Computed values

Formula & Space group & Case & Theory & E$_{surf}$ [J/m²] \\
\hline
TiTa & Cmmm & (010) surface, 9.2 Å film & GGA-PBEsol & 2.29 \\